Y₈PtAg₂ (space group C2/m, No. 12) by r²SCAN -> total DOS at the Fermi energy calculated with SOC 0.67 per eV per atom
Ca4SnP (space group P4/mmm) by r²SCAN -> total DOS at the Fermi energy calculated with SOC 0.19 per eV per atom
Ca₃Ni₆Sn₂ (space group Im3̄m, No. 229) by r²SCAN -> total DOS at the Fermi energy calculated with SOC 0.69 per eV per atom
Sr2AgBi (space group Fm-3m) by r²SCAN+rVV10 -> total DOS at the Fermi energy calculated with SOC 0.02 per eV per atom
Ta₂Ru₃Sn (space group Pmmm, No. 47) by r²SCAN -> total DOS at the Fermi energy calculated with SOC 0.66 per eV per atom
MnPdIrO₆ (space group P3̄1c, No. 163) by r²SCAN+U -> total DOS at the Fermi energy calculated with SOC 0.15 per eV per atom
Sr₄Ir₆O₁₉ (space group I23, No. 197) by r²SCAN -> total DOS at the Fermi energy calculated with SOC 0.44 per eV per atom
Sr₂HfIrO₆ (space group Fm3̄m, No. 225) by r²SCAN -> total DOS at the Fermi energy calculated with SOC 0.23 per eV per atom
Nd2Ir2O7 (space group Fd-3m) by r²SCAN (remark: 4f levels left out) -> total DOS at the Fermi energy calculated with SOC 0.33 per eV per atom
BiPoCl (space group P3m1, No. 156) by r²SCAN+rVV10 -> total DOS at the Fermi energy calculated with SOC 0.014 per eV per atom
Ba₂Zn₂I (space group R3̄m, No. 166) by r²SCAN+rVV10 -> total DOS at the Fermi energy calculated with SOC 0.63 per eV per atom
MgIrO₄ (space group Pnc2, No. 30) by r²SCAN -> total DOS at the Fermi energy calculated with SOC 0.17 per eV per atom
Sr₃AuIn (space group C2/m, No. 12) by r²SCAN -> total DOS at the Fermi energy calculated with SOC 0.60 per eV per atom
Th₂CH (space group P3m1, No. 156) by r²SCAN -> total DOS at the Fermi energy calculated with SOC 0.39 per eV per atom
Bi12SbO20 (space group I23) by r²SCAN -> total DOS at the Fermi energy calculated with SOC 0.23 per eV per atom
Y₂AuAl₃ (space group Cm, No. 8) by r²SCAN -> total DOS at the Fermi energy calculated with SOC 0.47 per eV per atom
RhSnIrO₆ (space group P4₂nm, No. 102) by r²SCAN -> total DOS at the Fermi energy calculated with SOC 0.16 per eV per atom
Sr2Ag2BiSb (space group P-6m2) by r²SCAN+rVV10 -> total DOS at the Fermi energy calculated with SOC 0.012 per eV per atom
Ra₂CeIrO₆ (space group Fm3̄m, No. 225) by r²SCAN -> total DOS at the Fermi energy calculated with SOC 0.18 per eV per atom
TaNi₁₄Si (space group P4/mmm, No. 123) by r²SCAN -> total DOS at the Fermi energy calculated with SOC 0.82 per eV per atom
K2PaIrO6 (space group Fm-3m) by r²SCAN -> total DOS at the Fermi energy calculated with SOC 0.27 per eV per atom
SrLa₄Bi₅ (space group Immm, No. 71) by r²SCAN+rVV10 -> total DOS at the Fermi energy calculated with SOC 0.34 per eV per atom
Ir₂ZrIn (space group I4/mmm, No. 139) by r²SCAN -> total DOS at the Fermi energy calculated with SOC 0.24 per eV per atom
Ca₂Ag₂BiSb (space group Pm, No. 6) by r²SCAN+rVV10 -> total DOS at the Fermi energy calculated with SOC 0.017 per eV per atom
Na₂CePaSe₄ (space group P2/m, No. 10) by r²SCAN+rVV10 -> total DOS at the Fermi energy calculated with SOC 0.42 per eV per atom
Ba₂HfIrO₆ (space group Fm3̄m, No. 225) by r²SCAN -> total DOS at the Fermi energy calculated with SOC 0.21 per eV per atom
V₃PtC (space group R3̄m, No. 166) by r²SCAN -> total DOS at the Fermi energy calculated with SOC 0.37 per eV per atom, cohesive energy including spin-orbit coupling 5.88 eV per atom
Ca₂SnN (space group P2₁/m, No. 11) by r²SCAN -> total DOS at the Fermi energy calculated with SOC 0.19 per eV per atom
La₂Zn₂I (space group R3̄m, No. 166) by r²SCAN+rVV10 -> total DOS at the Fermi energy calculated with SOC 0.30 per eV per atom
Ba3Sr2Pt2 (space group C2/m) by r²SCAN -> total DOS at the Fermi energy calculated with SOC 0.46 per eV per atom
Ba₈PdBi₅ (space group I4̄, No. 82) by r²SCAN+rVV10 -> total DOS at the Fermi energy calculated with SOC 0.53 per eV per atom
Bi₄Se₂S (space group R3̄m, No. 166) by r²SCAN+rVV10 -> total DOS at the Fermi energy calculated with SOC 0.07 per eV per atom